[r2SCAN+rVV10] free-standing (110) slab of polar orthorhombic (Pca21) HfO2 with 8 cation layers, polar axis c, with 1 HCl taken up on each face per 36 Å² cell (remark: not checked against measurements): Δd_1,2/d_bulk (cation layers counted from the surface, average of both surfaces) = -8.0 %, Δd_2,3/d_bulk (cation layers counted from the surface, average of both surfaces) = 3.4 %, Δd_3,4/d_bulk (cation layers counted from the surface, average of both surfaces) = -2.0 %, Δd_4,5/d_bulk (cation layers counted from the surface, average of both surfaces) = 1.1 %
[r2SCAN+rVV10] slab model of the monoclinic Hf0.5Zr0.5O2 (-111) surface (P21/c, free-standing, 5 cation layers), Hf and Zr in alternate planes, with 4 × (O replaced by NH) on each face per 44 Å² cell (remark: not checked against measurements; sensitive to the arrangement of H): (d_1,2 − d_bulk)/d_bulk for cation planes numbered from the face with higher E_vac = -0.6 %, (d_2,3 − d_bulk)/d_bulk for cation planes numbered from the face with higher E_vac = 0.5 %, (d_3,4 − d_bulk)/d_bulk for cation planes numbered from the face with higher E_vac = 0.3 %, (d_4,5 − d_bulk)/d_bulk for cation planes numbered from the face with higher E_vac = -0.7 %
[r2SCAN+rVV10] a free-standing (111) film of 5 cation layers cut from polar orthorhombic (Pca21) ZrO2, polar axis c, with 1 × (O replaced by 2 Cl) on each face per 46 Å² cell (remark: not checked against measurements; it may have no barrier to the lower form; only metastable): cation layer 1–2 spacing change vs. bulk (layer 1 at the positive polar face) = 1.0 %, cation layer 2–3 spacing change vs. bulk (layer 1 at the positive polar face) = 1.1 %, cation layer 3–4 spacing change vs. bulk (layer 1 at the positive polar face) = 1.2 %, cation layer 4–5 spacing change vs. bulk (layer 1 at the positive polar face) = 0.9 %